rev-vdW-DF2 run on Si_Ru in Ru(10-11) (site depth 0.3 Å) (remark: this method missed its lab check on pure metals) finished: substitutional formation energy E_form (Si supplied by solid silicon, Ru removed to solid ruthenium) = -1.56 eV, energy change on moving the impurity to this site from an equivalent site 4.4 Å below the surface = -1.21 eV
ωB97M-V//ωB97X-D3(BJ) run on gas-phase dissociation LaMe2(OH)⁺ → LaMe(OH)⁺ + CH3 (remark: not checked against measurements) finished: E_diss at 0 K = 0.58 eV